Calculated properties

Within r2SCAN, an In atom (bonded to 5 O; 3.93 Å from the defect) at interstitial H (charge -1; as H on metal; nearest metals Zn at 1.6 Å, Zn at 1.8 Å, In at 2.7 Å, In at 2.7 Å and Zn at 3.2 Å) in amorphous InGaZnO4 (remark: not checked against measurements; a learned potential made the glass; usually not the lowest form at this charge; includes a lasting rearrangement of the glass; without the cell's charged background, about 0.2 eV higher per unit of positive charge; with the core hole its sign may differ) is found to have an initial-state In 1s binding-energy shift (relative to its element's mean in the defect-free film) of -0.28 eV and an initial-state In 1s binding-energy shift (relative to the same atom without the defect) of -0.09 eV.